Simulation summary

| crystal | system | method | remark | (2+/0) level's depth below the conduction band minimum [eV] | (2+/0) level relative to the valence band maximum [eV] |
|---|---|---|---|---|---|
| peroxide defect formed by hole self-trapping (charge state +2) in a-InGaZnO4 (cooling rate 3 K/ps) | on atoms within a few Å of an O site at the top of the valence band, originally bonded to Ga at 1.82 Å, Zn at 1.98 Å, Zn at 2.02 Å, Zn at 2.11 Å | HISS | a learned potential made the glass; not checked against measurements, and a related check on crystals missed; one site in one model | 2.15 | 1.34 |